[HSE06-D3(BJ)//r2SCAN+rVV10] ZrO2(-111) (monoclinic, fluorinated surface, 18.0 F/nm²), reaction ZrH3* + F* + SiH4(g) → ZrH4* + SiH3F(g) at a top Zr atom (originally bonded to already come out onto the surface, 6.4 Å from its site, and has 6 F), after surface restructuring, in a cell of 1.33 nm² (remark: not checked against measurements; includes a rearrangement of the surface; the surface has many rebuilt forms, and lower ones may exist; the surface is metastable, as it has a lower form): ΔE_rxn for the ligand-uptake step = 0.91 eV
[HSE06-D3(BJ)//r2SCAN+rVV10] ZrF4(100) in the β phase, reaction ZrCl3* + F* + SiCl4(g) → ZrCl4* + SiFCl3(g) at a top Zr atom (originally bonded to 6 F), surface unit cell of 1.54 nm² (remark: not checked against measurements; a state may be metastable): ΔE_rxn for the ligand-uptake step = 0.24 eV
[HSE06-D3(BJ)//r2SCAN+rVV10] bare (0001) face of alpha-phase Al2O3, reaction Al(Me2amd)* + H(Me2amd)(g) → Al(Me2amd)2* + H* (on O) (Me2amd = N,N'-dimethylacetamidinate) at a top Al atom (originally bonded to 3 O), surface unit cell of 1.37 nm² (remark: not checked against measurements; a state may be metastable): ΔE_rxn for the ligand-uptake step = -2.96 eV
[ωB97M-V//r2SCAN+rVV10] fluorinated β-Ga2O3(010), with 11.6 F per nm², reaction Ga(Me2amd)2* + F* + H(Me2amd)(g) → Ga(Me2amd)3* + HF(g) (Me2amd = N,N'-dimethylacetamidinate) at a top Ga atom (originally bonded to 3 F and 2 O), 1.37 nm² cell (remark: not checked against measurements; a state is an ion pair, not a neutral adsorbed molecule; a state may be metastable; the surface is metastable, as it has a lower form): ΔE_rxn for the ligand-uptake step = 0.50 eV